DFT results

- (-111) facet of monoclinic HfO₂ hydroxylated to 2.3 terminal and 2.3 bridging OH sites per nm², band of the skeletal bend at C bonded to Mo and O (mixed with the skeletal bend at Mo bonded to five C and O; skeletal bend at O bonded to C and Hf; the highest in wavenumber of 3 such; 2 modes per cell) at the reacting site after the step Mo(CO)6 → Mo(CO)5* + CO, cell covering 1.3 square nanometres: PBEsol (remark: not checked against measurements; the product may have lower forms; rough, from few k-points) in-plane IR intensity per cell (x + y) 36 km/mol
- low-cristobalite SiO₂(101) (single-silanol coverage: 4.9 nm⁻²), band of the antisymmetric deformation of CH3 bonded to In (4 modes per cell) at the reacting site after the step O-H* + InMe3 → O-InMe2* + CH4, cell covering 1.6 square nanometres: rev-vdW-DF2 (remark: not checked against measurements; the product may have lower forms) IR intensity per cell from the dynamic dipole normal to the surface 3.1 km/mol
- β-Si₃N₄(0001) functionalized with NH₂ at 6.0/nm² and NH at 6.0/nm², band of the antisymmetric N-H stretch of NH2 bonded to Si (one mode per cell) at the reacting site after the step Mo(CO)6 → Mo(CO)5* + CO, cell covering 1.5 square nanometres: rev-vdW-DF2 (remark: not checked against measurements; the product may have lower forms) IR intensity per cell from the dynamic dipole normal to the surface 0.5 km/mol
- otherwise H-terminated Si(001)-2×1, band of the symmetric Si-H stretch of SiH3 bonded to Ge (one mode per cell) at the reacting site after the step SiH3CH3(g) → SiH3* + CH3* (at neighbouring atoms of two dimers in one row (bare Ge and bare Ge)), cell covering 2.4 square nanometres: rev-vdW-DF2 (remark: not checked against measurements; the product may have lower forms) IR intensity per cell from the dynamic dipole normal to the surface 25 km/mol
- hydroxylated α-Al₂O₃(0001) slab bearing 15.3 bridging OH per square nanometer of surface, band of the O-H stretch of hydrogen-bonded OH bonded to two Al (one mode per cell) at the reacting site after the step O-H* + SiMe2(NMe2)2 → O-SiMe2(NMe2)* + HNMe2, cell covering 1.4 square nanometres: PBEsol (remark: not checked against measurements; the product may have lower forms) IR intensity per cell from the dynamic dipole normal to the surface 240 km/mol
- bare Ru(0001) surface, band of the up-and-down vibration of H bonded to three Ru (one mode per cell) at the reacting site before the step Et* + H* → C2H6 (earlier: C2H6 dissociates at a bond to H), cell covering 1.0 square nanometres: r²SCAN+rVV10 (remark: not checked against measurements) IR intensity per cell from the dynamic dipole normal to the surface 0.0 km/mol